{"compound": "Hf₃S₂Se₃Te", "space_group": "No. 8", "system": "two-dimensional (2D) nanosheet, 2 layers", "method": "vdW-DF3-opt1", "remark": "doubtful", "ionization energy [eV]": 5.20}
{"compound": "Zr3Hf2TiGe2P", "space_group": "Amm2", "method": "PET-OMAD-S (machine-learned potential)", "bulk modulus [GPa]": 125}
{"compound": "RhMg₂Ca₈(001)", "space_group": "No. 12", "system": "13.4 Å film", "method": "r2SCAN meta-GGA", "density of states within about 0.2 eV of the Fermi level [states/eV per atom]": 0.898}
{"compound": "RhIrTiMg", "space_group": "No. 216", "system": "neutral Rh-on-Mg antisite defect (RhMg), 32-atom cell", "method": "GGA-PBEsol", "density of states within about 0.4 eV of the Fermi level [states/eV per atom]": 0.430}
{"compound": "filled beta-Mn-type Ni₂Mo₃N", "system": "neutral interstitial C atom (Cᵢ), 24-atom cell", "method": "BEEF-vdW", "remark": "doubtful: the average over energy may be far from the value at the Fermi level itself, and can even change the other way", "density of states within about 0.4 eV of the Fermi level [states/eV per atom]": 0.581}
{"compound": "alpha-Ti", "space_group": "P63/mmc", "system": "Pt substituting for Ti, 1 in 36", "method": "SevenNet-l3i5 (machine-learned potential)", "substitution energy [eV]": -2.09}
{"compound": "V₂ZrCaO₈(100)", "space_group": "No. 119", "system": "7.0 Å film", "method": "LDA+U", "calculated smallest direct gap [eV]": 3.065}
{"compound": "In₈P₆AsSb", "space_group": "No. 6", "method": "r2SCAN meta-GGA", "lattice constant a [Å]": 7.363, "lattice constant b [Å]": 4.252, "lattice constant c [Å]": 14.11}